Calculated properties

Calculations on Nb impurity in cubic RhAl (rhodium aluminide) in Pm-3m (chemical potentials bounded by the elemental phases or spontaneous vacancy formation, competing compounds not considered) with PBEsol on r²SCAN geometries (remark: the same calculation in r2SCAN missed its lab check; this route is in doubt) yield an equilibrium E_a for Rh-vacancy-assisted diffusion from the ground-state site, Rh-rich of 8.34 eV and an equilibrium activation energy for diffusion by the Rh vacancy mechanism, relative to its most stable site (Al-rich limit) of 3.46 eV.